When ordered Zr0.5Ti0.5S3 in Pm (at a temperature of 600 K) is calculated with r2SCAN+rVV10, the median group velocity vg of the heat carriers in the direction of maximum thermal conductivity is 2.7 km s⁻¹ and the median heat-carrier lifetime in the most thermally conductive direction is 4.2 ps.
We ran r²SCAN on InAl2N3 in Cmc21 (at 300 K) and found that its lattice heat conductivity is 64 W m⁻¹ K⁻¹, its phonon thermal conductivity of the isotopically pure crystal is 64 W m⁻¹ K⁻¹, its κL at 100 nm grain size is 15 W m⁻¹ K⁻¹, its lattice contribution to the thermal diffusivity is 28 mm²/s, its CV is 2.31 MJ/(m³ K) and its heat-capacity-weighted mean anharmonic linewidth relative to frequency (%) is 0.36.
When conduction electrons in CdSb2 in I4122 is calculated with r2SCAN + SOC (remark: The undoped crystal's own electrons and holes change the coefficient by 10 μV/K or more up to 10¹⁸ per cm³ at 300 K, up to 10¹⁹ at 600 K and up to 10¹⁹ at 900 K, and the second set's often at heavier doping and lower temperature too. Those values hang on the gap, and on giving electrons and holes the same relaxation time. r2SCAN usually makes a gap too narrow. HSE06 gives these bands a gap of 0.34 eV), the highest power factor normalised by the relaxation time at 300 K with a Seebeck coefficient of magnitude no less than 100 microvolts per K is 1.9 ×10¹⁰ W/(m K² s), the highest power factor normalised by the relaxation time at 600 K with a Seebeck coefficient of magnitude no less than 100 microvolts per K is 9.0 ×10¹⁰ W/(m K² s) and the highest power factor normalised by the relaxation time at 900 K with a Seebeck coefficient of magnitude no less than 100 microvolts per K is 19 ×10¹⁰ W/(m K² s).
When Na3VO3S in R3c (at 300 K) is calculated with r²SCAN, the ω at 50% κph accumulation (100 nm grains) is 55 1/cm and the ω at 90% κph accumulation (100 nm grains) is 207 1/cm.
We ran HSE on the K 2p3/2 XPS peak of K2P3 in Fddd and found that its core-level binding energy referenced to the VBM is 292.29 eV.
When L21 Ni2HfGa is calculated with r²SCAN, the plasma frequency is 4.4 eV, the rms Fermi velocity is 0.39 ×10⁶ m/s, the ω_log is 8.7 meV, the root-mean-square phonon energy ħω_2 weighted by electron–phonon coupling is 12 meV, the electron-phonon coupling constant λ times mean square phonon energy is 130 meV² and the energy below which phonons contribute 50% of the EPC constant λ is 7.8 meV.
When Er3Au3Sb4 in I-43d (at a temperature of 300 K) is calculated with r²SCAN, the lattice heat conductivity is 1.2 W m⁻¹ K⁻¹, the phonon thermal conductivity of the isotopically pure crystal is 1.2 W m⁻¹ K⁻¹, the κL at 100 nm grain size is 0.79 W m⁻¹ K⁻¹, the lattice contribution to the thermal diffusivity is 0.69 mm²/s, the CV is 1.70 MJ/(m³ K) and the heat-capacity-weighted mean anharmonic linewidth relative to frequency (%) is 1.7.
We ran HSE06 + SOC on ordered BeGe0.5Si0.5P2 in I-4 and found that its electrical conductivity per relaxation time σ/τ of the undoped material at 900 K is 0.00040 ×10¹⁸ per Ω m s.
We ran r²SCAN on La2MgNi2 in P4/mbm and found that its electron–phonon coupling constant λ is 0.64, its Σλ_ν/λ for the three lowest phonon branches (ν = 1–3) is 18 %, its superconducting critical temperature Tc is 2.0 K, its anisotropic Tc is 2.0 K, its superconducting transition temperature from the McMillan formula is 2.2 K and its Allen–Dynes Tc is 2.2 K.
We ran r²SCAN on CaAgP in P-62m and found that its phonon free energy at 50 K is 30 meV/atom, its phonon free energy at 100 K is 26 meV/atom, its phonon free energy at 200 K is 6 meV/atom, its phonon free energy at 298 K is -24 meV/atom, its phonon free energy at 600 K is -161 meV/atom and its phonon free energy at 1000 K is -401 meV/atom.
We ran HSE06 + SOC on p-type carriers in BiZnF5 in C2/c and found that its S at carrier concentration 1e+18 cm⁻³ and T = 300 K is 688 μV K⁻¹, its S at carrier concentration 1e+19 cm⁻³ and T = 300 K is 489 μV K⁻¹, its S at carrier concentration 1e+20 cm⁻³ and T = 300 K is 290 μV K⁻¹ and its S at carrier concentration 1e+21 cm⁻³ and T = 300 K is 96 μV K⁻¹.
We ran r²SCAN on Ag2HgSiS4 in I-42m and found that its root-mean-square displacement of Ag along one axis at 298 K is 0.201 angstrom, its root-mean-square displacement of Hg along one axis at 298 K is 0.177 angstrom, its root-mean-square displacement of Si along one axis at 298 K is 0.101 angstrom and its root-mean-square displacement of S along one axis at 298 K is 0.132 angstrom.